Ba2LaTaO6 [R-3], +2% biaxial strain in the (0001) plane | HSE06@PBE | calculated E_g: 5.10 eV
WNbSb2 [P-6m2] | PBEsol (remark: doubtful: it includes the strain energy of another functional's geometry) | E_form: 0.21 eV atom⁻¹
Li2NbPO6 [R3] | HSE06@PBE | calculated lowest direct band-gap energy E_dir: 5.225 eV
Ga6Al2NAs7 [P3m1] | GFN1-xTB (tight binding) | elastic modulus C44: 23.11 GPa | polycrystalline Poisson's ratio ν (Hill average): 0.307 | Vickers hardness (empirical model): 4.154 GPa | longitudinal sound velocity v_l (polycrystalline): 4.547 km s⁻¹ | speed of sound (shear waves, polycrystal): 2.401 km s⁻¹ | elastic Debye temperature θ_D: 285.3 K